DFT (r2SCAN) gives LuCu2Si (Cmcm) a ρ_calc of 8.864 g cm⁻³, an average nearest-neighbor distance ⟨dNN⟩ of 2.534 Å, a cell length a of 3.931 Å, a lattice parameter b of 9.788 Å, a c lattice constant of 6.430 Å and an average of the 17 shortest interatomic distances from the Lu site of 3.092 Å. DFT (r2SCAN) predicts that Nb6MnMg (Pm-3, cubic) has a ρ_calc of 7.704 g cm⁻³, an average nearest-neighbor distance ⟨dNN⟩ of 2.581 Å, a cell length a of 5.158 Å and an average of the 12 shortest interatomic distances from the Mg site of 2.906 Å. r²SCAN+D3(BJ) predicts that Al2SeS (P-6m2, hexagonal) has a ρ_calc of 2.947 g cm⁻³, an average nearest-neighbor distance ⟨dNN⟩ of 2.373 Å, a cell length a of 3.647 Å, a c lattice constant of 16.14 Å and an average of the 4 shortest interatomic distances from the Al site of 2.423 Å. hybrid DFT (HSE06) predicts that SrPbO2 (P-3m1, trigonal) has a ρ_calc of 7.892 g cm⁻³, an average nearest-neighbor distance ⟨dNN⟩ of 2.568 Å, a cell length a of 3.566 Å, a c lattice constant of 12.49 Å and an average of the 6 shortest interatomic distances from the Pb site of 2.606 Å.